{"compound": "Li₂₄Zr₆O₁₉(O₂)₅", "space_group": "Cm, No. 8", "system": "start: r²SCAN", "method": "G₀W₀@r2SCAN", "least direct gap by G0W0 from r2SCAN [eV]": 5.92, "excess of the least direct gap over the band gap by G0W0 from r2SCAN [eV]": 0.26}